Computed values

According to RPBE//r2SCAN+rVV10, the reaction NH2(surface) + HBr(g) → Br(surface) + NH3(g) on rearranged form of amorphous Si3N4 with NH2 and NH, after replacing 2.6 NH2 per nm² by Br (1.16 nm² cell) (remark: not checked against measurements; its edge-sharing tetrahedra may be unusually reactive; one patch of a glass that a learned potential made) has a mean reaction energy (from zero up to this coverage) of -0.33 eV and a mean reaction energy (from 1.7 per nm² up to this coverage) of -0.19 eV. According to HSE06, a near-interface C dangling bond backed by three Si, SiO₂ on 4H-SiC(11-20) (0.9 Å into the 4H-SiC from interface 2) (remark: one site in one model; shallow levels aren't counted) has a stable charge with the Fermi level at the VBM of 4H-SiC of 0.00 e and a stable charge with the Fermi level at the CBM of 4H-SiC of -1 e. According to HSE06 on r2SCAN+rVV10 geometries, a free-standing (-101) film of 7 cation layers cut from monoclinic (P21/c) HfO2 (bare) (remark: this method missed its lab check; the k-mesh can miss a band edge) has an ionisation energy (from the bulk band edge, mean of both faces) of 7.76 eV. At the BEEF-vdW on rev-vdW-DF2 geometries level, an ordered monolayer of the carboxylic acid C12H24O2 (R-COOH → RCOO* + ½ H2, R = undecyl) on unmodified tungsten (110) (4.72 molecules per nm², 1 per cell) (remark: this kind of calculation missed its lab check; such changes were mostly too negative) shows a change in work function on coating of -2.04 eV.